{"formula": "SrSc2O4", "sg": "Ama2", "xc": "MS1", "E_f [eV atom⁻¹]": -3.28}
{"formula": "Ba3Sr2SnS6", "sg": "C2", "xc": "r2SCAN", "E_f [eV atom⁻¹]": -2.10}